DFT results

Q: What does hybrid DFT (HSE06) give for Cs<sub>4</sub>Y<sub>3</sub>NpTe<sub>8</sub> [R-3m]?
A: The computed band-gap energy is 1.60 eV.

Q: What does r2SCAN+rVV10 give for FrPd2S3 [R-3m]?
A: The m* of holes parallel to the (001) plane is 2.5 m_e and the m<sub>h</sub>* (∥ c) is 14 m_e.

Task: estimate the DFT (r2SCAN) result for Ra<sub>2</sub>PrNbO<sub>6</sub> [C2/m].
Answer: splitting of the top two valence bands 0.00 eV

Task: estimate the r2SCAN+U shifted to the HSE06 gap result for strontium cobalt tungstate [C2/m, no. 12].
Answer: RI (long-wavelength limit) 2.15, ion-clamped dielectric constant 4.61, refractive index at a wavelength of 589 nm 2.23, Δn(λ → ∞) 0.012, refractive-index anisotropy at 589 nm 0.014 and Abbe coefficient 19